Calculated properties

At the HSE06 with spin-orbit coupling level, tetragonal ordered InSb0.5As0.5 in #122 shows an E_g,dir − E_g (HSE06+SOC) of 0.00 eV and a HSE06 energy gap without minus with spin-orbit interaction of 0.18 eV.
According to HSE06 with spin-orbit coupling, orthorhombic Cu2SiSe3 in #44 has an E_g,dir − E_g (HSE06+SOC) of 0.05 eV and a HSE06 energy gap without minus with spin-orbit interaction of 0.02 eV.